Within HSE06, Mg2Cd3O5 (space group I4/mmm) (on the lattice of Mg2Zn3O5) is found to have a calculated band gap of 1.95 eV.
Within HSE06, α-SnSe (space group Pnma) (-0.8% uniaxial strain along [100]) is found to have a calculated band gap of 1.05 eV. In experiments on unstrained SnSe (Pnma), the band gap is 0.9 eV (indirect).